[DFT-r2SCAN] GeHfS(001) surface (space group P4/nmm): surface energy = 0.51 J/m²
[DFT-r2SCAN] GaMg2Pd2(11-1) surface (space group C2/c) (remark: perhaps lowered by a distortion): surface energy = 1.14 J/m²
[r²SCAN+rVV10] chalcopyrite P2SnZn(100) surface (space group I-42d): surface energy = 0.97 J/m²
[DFT-r2SCAN] AsNaNb2O8(010) surface (space group P2_1/c): surface energy = 0.67 J/m²
[DFT-r2SCAN] AlCuSSe(110) surface (space group I2_12_12_1): surface energy = 0.54 J/m²
[DFT-r2SCAN] Hf4ZrC4 (space group C2/m), (001) surface: surface energy = 2.28 J/m²
[DFT-r2SCAN] Ag3Al(02-21) surface (space group R3): surface energy = 1.06 J/m²
[DFT-r2SCAN] Nd2O11Te4(001) surface (space group C2/c): surface energy = 0.30 J/m²
[DFT-r2SCAN] CaCuSb (space group P63/mmc), (10-12) surface: surface energy = 0.79 J/m²
[r²SCAN+U] Ca2MnO6Sn(111) surface (space group P2_1/c): surface energy = 1.40 J/m²
[DFT-r2SCAN] CaLaMgO6Ta(010) surface (space group P2_1): surface energy = 1.46 J/m²
[r²SCAN+rVV10] Se4SnSrZn(110) surface (space group Fdd2): surface energy = 0.51 J/m²
[DFT-r2SCAN] CsTlHg2Se4 (space group I222), (001) surface: surface energy = 0.14 J/m²
[DFT-r2SCAN] GaSiO3 (space group C2/c), (31-1) surface: surface energy = 1.00 J/m²
[DFT-r2SCAN] RuTa4(231) surface (space group I4/m): surface energy = 3.00 J/m²
[DFT-r2SCAN] Sc3Zr2In3 (space group P63/mcm), (11-22) surface: surface energy = 1.33 J/m²
[DFT-r2SCAN] Cu2GaY3(113) surface (space group Cmcm): surface energy = 1.10 J/m²
[DFT-r2SCAN] Ir3NiSi2(113) surface (space group P-4m2), spin polarization neglected: surface energy = 2.17 J/m²
[r²SCAN+rVV10] Ba2KO(021) surface (space group Cmme): surface energy = 0.22 J/m²
[r²SCAN+rVV10] orthorhombic CdCu2GeS4(010) surface: surface energy = 0.39 J/m²
[DFT-r2SCAN] Ca2Fe2N3(100) surface (space group C2/m): surface energy = 0.95 J/m²
[r²SCAN+U] Ca4MnO5(310) surface (space group I4/m): surface energy = 0.77 J/m²
[DFT-r2SCAN] Cu3Mn3Te8(0001) surface (space group R-3m): surface energy = 0.22 J/m²
[DFT-r2SCAN] pyrochlore O7Ti2Y2(331) surface (space group Fd-3m): surface energy = 1.30 J/m²